At the DFT-r2SCAN level, an ordered alloy with Co on 1 of 8 Ti sites in NTi (Fm3̄m, cubic) (neutral Ti7CoN8 cell of symmetry Fm-3m, in tension along [100], other stresses relaxed) shows a distance between the Co-N neighbours that the load stretches most (at 0% tensile strain) of 2.159 Å, a distance between the Co-N neighbours that the load stretches most (at 1% tensile strain) of 2.185 Å, a distance between the Co-N neighbours that the load stretches most (at 2.5% tensile strain) of 2.226 Å, a distance between the Co-N neighbours that the load stretches most (at 5% tensile strain) of 2.295 Å, a distance between the Co-N neighbours that the load stretches most (at 7.5% tensile strain) of 2.365 Å and a distance between the Co-N neighbours that the load stretches most (at 10% tensile strain) of 2.436 Å.